crystal, space group, experiment, method, result
scheelite-type BaMoO4, -, "optical gap 4.3 eV (scheelite, powder, solid-state synthesis at 900 C, crystallite size 154 nm, UV-Vis absorption), density 4.975 g/cm³ (298 K)", PBE0, theoretical least direct gap 6.50 eV; density 4.89 g/cm³
popovite (Cu5O2(AsO4)2), -, -, HSE06, theoretical least direct gap 3.40 eV; density 5.16 g/cm³; energy above competing phases 3 meV/atom
silver magnesium gallium telluride AgMg2GaTe4, #82, -, HSE06, theoretical least direct gap 1.97 eV
MgMn8Si10O30, #1, -, HSE06, theoretical least direct gap 0.59 eV
cesium sodium zinc oxide CsNaZn3O4, #8, -, HSE06, theoretical least direct gap 3.13 eV
LiGeCl3, #161, -, HSE06, theoretical least direct gap 4.93 eV
copper cobalt oxide Cu2CoO4, #227, -, HSE06, theoretical least direct gap 1.65 eV
wolframite-type ScTaO4, P2/c, -, HSE06, theoretical least direct gap 5.83 eV
bismuth magnesium telluride Bi2MgTe4, #166, -, HSE06, theoretical least direct gap 1.18 eV
lutetium niobium oxide LuNbO4, #123, -, r2SCAN, theoretical least direct gap 1.35 eV
BaCo2(AsO4)2, R-3, -, r2SCAN, theoretical least direct gap 1.43 eV
barium magnesium oxide BaMg2O3, #36, -, HSE06, theoretical least direct gap 5.18 eV
intermetallic NaLi2Bi, #225, -, HSE06, theoretical least direct gap 1.07 eV; theoretical band gap with spin-orbit coupling 0.20 eV
NaMgAs, P4/nmm, -, HSE06, theoretical least direct gap 1.78 eV
cubic K2SiH6, Fm-3m, -, HSE06, theoretical least direct gap 3.57 eV
copper magnesium vanadium oxide CuMg2V2O8, #14, -, HSE06, theoretical least direct gap 3.74 eV
AgCuZnGeTe4, #82, -, HSE06, theoretical least direct gap 0.37 eV
BaBi2W4O16, C2/c, -, HSE06, theoretical least direct gap 4.47 eV
zinc beryllium selenide ZnBe2Se3, #9, -, HSE06, theoretical least direct gap 3.83 eV; theoretical band gap with spin-orbit coupling 3.40 eV
ScAsTe, #62, -, r2SCAN, theoretical least direct gap 0.37 eV; theoretical band gap with spin-orbit coupling 0.28 eV
(HPOI3)(AsF6), Pnma, -, HSE06, theoretical least direct gap 3.29 eV
HfSe2S, P21/m, -, HSE06, theoretical least direct gap 1.02 eV
SiAsS, #12, -, HSE06, theoretical least direct gap 2.23 eV; theoretical band gap with spin-orbit coupling 1.88 eV
lambda-LaBO3, -, -, HSE06, theoretical least direct gap 6.72 eV; theoretical band gap with spin-orbit coupling 6.68 eV